With r2SCAN meta-GGA, we obtain for orthorhombic La2Y6Mg (Pnnm) a maximum sphere-projected spin moment of 0.24 μB.